| Crystal | Space group | System | Theory | Remark | Result |
|---|---|---|---|---|---|
| Y-substituted GaN in the layered hexagonal phase, kept flat, with Y at 25% cation-site occupancy | - | relaxed lattice parameters and positions (zero stress), one Ga36Y12N48 SQS, no configurational averaging | r2SCAN+rVV10 | not checked against measurements | a-axis lattice parameter 3.478 Å; lattice parameter c 4.764 Å |
| diamond cubic Si | - | substitutional Tl impurity, charge 0, spin 1/2, about C3v symmetry, nucleus: Si with 3 Si at 2.32 to 2.35 Å and 1 Tl at 2.53 Å, 4.14 Å from the atom with the most spin, mean of 3 alike | r2SCAN on HSE06 geometries | probably depends on the cell's size | Voronoi spin population of the atom 0.020 electrons |
| the reaction CH2C* → CHC* + H* on Ru(0001) | - | - | harmonic transition-state theory on rev-vdW-DF2 | this method missed its lab check on barriers | log10(k1/s⁻¹), forward step, T = 200 °C 6.2; log10(k1/s⁻¹), forward step, T = 300 °C 7.5; log10(k1/s⁻¹), forward step, T = 400 °C 8.4; log10(k_rev/s⁻¹) at 300 °C, per site at unit coverages 5.4 |
| WSi2 | I4/mmm | C11b-type, stress-relaxed [001] tensile test, constant hydrostatic P = 8 GPa, stress and strain referenced to the unstretched crystal at P | r2SCAN | - | volume change at 1% tensile strain 0.6 %; volume change at 2.5% tensile strain 1.5 %; volume change at 5% tensile strain 3.1 %; volume change at 7.5% tensile strain 4.6 % |